{"formula": "a free-standing (101) film of 8 cation layers cut from polar orthorhombic (Pca21) ZrO2", "case": "polar axis c, at -3% biaxial strain, with 1 × (OH⁻ added on the positive face and H⁺ added on the negative face) per 35 Å² cell", "xc": "HSE06 on r²SCAN+rVV10 geometries", "remark": "not checked against measurements; rough, as the bare film leaves this phase", "energy change from the bare film (per pair of charges put on the faces, taking up H2O, negative if favorable) [eV]": -2.274}
{"formula": "freestanding (011)-oriented Hf0.5Zr0.5O2 thin film 8 cation layers thick, cut from the ferroelectric orthorhombic Pca2_1 phase", "case": "P ∥ c, alternating Hf/Zr planes, 3 H2O(ads) per face and 1 H⁺ moved (P+ face → P− face) per 37 Å²", "xc": "r²SCAN+rVV10", "remark": "not checked against measurements; rough, as the bare film leaves this phase", "energy change from the bare film (per cell, taking up H2O, negative if favorable) [eV]": -8.202}
{"formula": "freestanding (011)-oriented HfO2 thin film 8 cation layers thick, cut from the ferroelectric orthorhombic Pca2_1 phase", "case": "Ps along c, 1 × (NH2⁻ on the + face, H⁺ on the − face) adsorbed per cell of area 37 Å²", "xc": "HSE06 on r²SCAN+rVV10 geometries", "remark": "not checked against measurements; rough, as the bare film leaves this phase", "energy change from the bare film (per pair of charges put on the faces, taking up NH3, negative if favorable) [eV]": -0.235}